DFT results

Mn$_{6}$W$_{2}$O$_{9}$ (space group P-31m) | r2SCAN+U | ρ: 7.16 g/cm^3 | energy relative to competing phases: 154 meV/atom
D019 ZrNi$_{3}$ (space group P6$_{3}$/mmc) | r2SCAN meta-GGA | ρ: 8.65 g/cm^3 | energy relative to competing phases: -32 meV/atom | cohesive energy: 5.35 eV per atom | DOS at E$_{F}$: 0.33 per eV per atom; vs experimental value: density = 8.3 g/cm³
Zn$_{3}$CrN$_{4}$ (space group P-43m) | r2SCAN meta-GGA | ρ: 5.62 g/cm^3 | cohesive energy: 3.60 eV per atom
BiRuF$_{7}$ (space group P2$_{1}$/c) | r2SCAN+rVV10 | ρ: 5.61 g/cm^3 | energy relative to competing phases: -9 meV/atom | cohesive energy: 3.99 eV per atom
TiRuTeO7 (space group P21/c) | r2SCAN+rVV10 | ρ: 6.00 g/cm^3 | energy relative to competing phases: 76 meV/atom | cohesive energy: 5.12 eV per atom
vanadia (space group P2$_{1}$/m) | r2SCAN+U+rVV10 | ρ: 3.54 g/cm^3 | energy relative to competing phases: 23 meV/atom; vs experimental value: V2O5 (Pmmn): density = 3.35 g/cm³ (298 K)
TaSiN3 (space group C2/m) | r2SCAN meta-GGA | ρ: 7.73 g/cm^3 | energy relative to competing phases: 144 meV/atom | cohesive energy: 6.53 eV per atom
Cu$_{4}$SnO$_{4}$ (space group P1) | r2SCAN+rVV10 | ρ: 6.46 g/cm^3 | energy relative to competing phases: 98 meV/atom | cohesive energy: 4.40 eV per atom | DOS at E$_{F}$: 0.05 per eV per atom
Gd$_{2}$SnO$_{4}$ (space group C2/c) | r2SCAN+rVV10 | ρ: 7.37 g/cm^3 | energy relative to competing phases: 34 meV/atom | cohesive energy: 6.47 eV per atom
HfZr2C (space group Cm) | r2SCAN meta-GGA | ρ: 8.42 g/cm^3 | energy relative to competing phases: 13 meV/atom | cohesive energy: 6.90 eV per atom | DOS at E$_{F}$: 0.47 per eV per atom
chalcopyrite MgSiAs2 (space group I-42d) | r2SCAN+rVV10 | ρ: 3.62 g/cm^3 | energy relative to competing phases: -21 meV/atom | cohesive energy: 3.60 eV per atom
Hg$_{2}$Te (space group R3m) | r2SCAN+rVV10 | ρ: 9.16 g/cm^3 | energy relative to competing phases: 53 meV/atom | cohesive energy: 1.38 eV per atom | DOS at E$_{F}$: 0.27 per eV per atom
GeRuSiO$_{6}$ (space group P-31m) | r2SCAN meta-GGA | ρ: 6.21 g/cm^3 | energy relative to competing phases: 225 meV/atom | cohesive energy: 5.33 eV per atom
Zr$_{3}$O$_{2}$ (space group Cmc2$_{1}$) | r2SCAN meta-GGA | ρ: 6.89 g/cm^3 | energy relative to competing phases: 13 meV/atom | cohesive energy: 6.89 eV per atom | DOS at E$_{F}$: 0.27 per eV per atom
TiNb$_{4}$Te$_{2}$S$_{6}$ (space group P6$_{3}$/mmc) | r2SCAN meta-GGA | ρ: 5.63 g/cm^3 | cohesive energy: 5.26 eV per atom | DOS at E$_{F}$: 0.344 per eV per atom
NiGe4 (space group Cmmm), no spin | r2SCAN meta-GGA | ρ: 6.82 g/cm^3 | cohesive energy: 3.78 eV per atom | DOS at E$_{F}$: 0.401 per eV per atom
Cu$_{2}$PSe$_{4}$F (space group C2/m) | r2SCAN+rVV10 | ρ: 4.66 g/cm^3 | energy relative to competing phases: 42 meV/atom | cohesive energy: 3.46 eV per atom | DOS at E$_{F}$: 0.44 per eV per atom
InMo$_{3}$S$_{3}$ (space group P6$_{3}$/m) | r2SCAN+rVV10 | ρ: 5.92 g/cm^3 | energy relative to competing phases: 41 meV/atom | cohesive energy: 4.85 eV per atom
La$_{2}$FeGe$_{4}$ (space group Amm2) | r2SCAN meta-GGA | ρ: 6.62 g/cm^3 | energy relative to competing phases: 40 meV/atom | cohesive energy: 4.63 eV per atom | DOS at E$_{F}$: 0.45 per eV per atom
NbCrCo$_{2}$ (space group Fm-3m) | r2SCAN meta-GGA | ρ: 8.28 g/cm^3 | energy relative to competing phases: 23 meV/atom | cohesive energy: 4.88 eV per atom | DOS at E$_{F}$: 0.63 per eV per atom
FeIrPd$_{2}$ (space group P4/mmm) | r2SCAN meta-GGA | ρ: 13.55 g/cm^3 | cohesive energy: 5.01 eV per atom | DOS at E$_{F}$: 0.901 per eV per atom
ScGaN2 (space group P3m1) | r2SCAN meta-GGA | ρ: 5.20 g/cm^3 | energy relative to competing phases: 34 meV/atom | cohesive energy: 5.49 eV per atom | DOS at E$_{F}$: 0.06 per eV per atom
Ca$_{2}$RuO$_{5}$ (space group P2$_{1}$/c) | r2SCAN+rVV10 | ρ: 3.84 g/cm^3 | energy relative to competing phases: 22 meV/atom | cohesive energy: 5.41 eV per atom
MgMn$_{2}$Rh$_{2}$P$_{4}$ (space group P2$_{1}$/c) | r2SCAN+rVV10 | ρ: 6.31 g/cm^3 | energy relative to competing phases: 91 meV/atom | cohesive energy: 4.49 eV per atom | DOS at E$_{F}$: 0.37 per eV per atom